Calculated properties

Formula; Space group; Theory; Bulk modulus [GPa]; measured
YPa3V4WSi3O28; P1; r2SCAN+U; 62; -
K2Ge2O3; I213; r²SCAN; 35; -
ZnCuSi3N5; P21; r²SCAN; 216; -
FeMnZr; Imma; r²SCAN; 79; -
Mo2N3; P63/mcm; r²SCAN; 329; -
Pb2Bi2O4Te; I4/mmm; r2SCAN+rVV10; 49; -
Ga4Au2NiGe2; P-3m1; GGA-PBEsol; 97; -
SiC; P3m1; r²SCAN; 220; SiC (phase not stated): bulk modulus = 224 GPa
Cr4ZrN5; P63/mmc; r²SCAN; 265; -
LaRhGe2; Cmcm; r²SCAN; 107; -
Ac3AsS2; I4/mmm; r²SCAN; 72; -
Mg8V15O32B; P1; r2SCAN+U; 166; -
Hf3Sc2; Cmcm; GGA-PBEsol; 86; -
Ag3PbZn4In(AsO4)6; C2; r²SCAN; 108; -
PtLaN; P42/mmc; r²SCAN; 136; -
RuHf2; P-3m1; GGA-PBEsol; 165; -